orthorhombic uranyl oxide (UO₃) in P2₁2₁2₁ was studied in r2SCAN, where its uranium 6d occupation number per atom equals 1.6, its occupied U 6d band center relative to the valence band maximum equals -3.33 eV, its uranium 5f occupation number per atom equals 2.5, its occupied U 5f band center relative to the valence band maximum equals -1.80 eV, its oxygen 2p occupation number per atom equals 4.4 and its occupied O 2p band center relative to the valence band maximum equals -2.23 eV.

rhombohedral Ta₃MnCa₄N₈ in R3̄m was studied in r2SCAN, where its manganese 3d occupation number per atom equals 5.2, its mean energy of the filled manganese 3d states measured from the Fermi level equals -3.09 eV, its tantalum 5d occupation number per atom equals 2.8, its mean energy of the filled tantalum 5d states measured from the Fermi level equals -4.91 eV, its nitrogen 2p occupation number per atom equals 4.4 and its mean energy of the filled nitrogen 2p states measured from the Fermi level equals -4.20 eV.